{"formula": "bare Cu(111) vs. a-Al2O3 (7.2 OH/nm²)", "case": "initial uptake of tetrakis(tert-butoxo)hafnium with no inhibitor, precursor gas at 10 Pa", "xc": "transition-state theory on rev-vdW-DF2//r2SCAN+rVV10 (no better than guessing on published processes)", "remark": "this method missed its lab check on sticking probabilities; first steps on ideal surfaces, not a film's selectivity; one patch of a glass that a learned potential made; the limits are for a further step that takes 1 s or no time; the slab has a lower form; this approach missed its lab check on selectivity; uptake on Al2O3 is rough", "lower limit of log10 of the uptake rate on Cu(111) over that on Al2O3 (250 °C)": -7.7, "lower limit of log10 of the uptake rate on Cu(111) over that on Al2O3 (350 °C)": -8.3, "upper limit of log10 of the uptake rate on Cu(111) over that on Al2O3 (250 °C)": -4.8, "upper limit of log10 of the uptake rate on Cu(111) over that on Al2O3 (350 °C)": -4.0}